Computed values

Cs₃HSe₂O₈ (space group C2/c, No. 15)
functional: r2SCAN shifted to the HSE06 gap
refractive index at 589 nm (perpendicular to the bc plane): 1.61
refractive index at 589 nm (along c): 1.64
refractive index at 589 nm (along b): 1.65

C15H10CdO6 (space group P2/c)
functional: r2SCAN+rVV10 shifted to the HSE06 gap
refractive index at 589 nm (along c): 1.61
refractive index at 589 nm (along b): 2.01
refractive index at 589 nm (perpendicular to the bc plane): 2.13

CaCoTeO₆ (space group Cc, No. 9)
functional: r2SCAN+U shifted to the HSE06 gap
refractive index at 589 nm (at 7° from c): 2.08
refractive index at 589 nm (along b): 2.30
refractive index at 589 nm (nearly perpendicular to the bc plane): 2.35

LaMg₃Bi₃ (space group P6₃/m, No. 176)
functional: r2SCAN shifted to the HSE06 gap + SOC
refractive index at 589 nm (across c): 3.16
refractive index at 589 nm (along c): 3.40